Formula & Symmetry & Method & Vibrational frequency with the highest IR intensity [1/cm] & Intensity of the strongest infrared line [km/mol] & Total intensity of the IR-active modes [km/mol] & Frequency of the highest polar LO mode [1/cm] \\
\hline
Ca1 Cu1 La1 S2 Se1 & #63 & DFT-r2SCAN & 203 & 764 & 2185 & 307 \\